BeO₁₂P₄Sr [C2, no. 5] / DFT-HSE06 / atomic volume 14.8 Å^3/atom